Computed values

Calculations on ZrSn3Se3S5 (P1) with r²SCAN (remark: doubtful: it includes the strain energy of another functional's geometry) yield an energy of mixing from ZrSn3Se8 and ZrSn3S8 in the P-3m1 structure of 8.793 meV/atom.